{"formula": "C-for-Si substitution in the near-interface region of SiO2 on polar-oriented 4H-SiC", "case": "3.8 Å from the SiO2/4H-SiC(000-1) C-face interface (interface 2), on the 4H-SiC side", "xc": "r2SCAN meta-GGA", "remark": "one site in one model; shallow levels aren't counted", "stable charge state across the 4H-SiC band gap [e]": 0.00}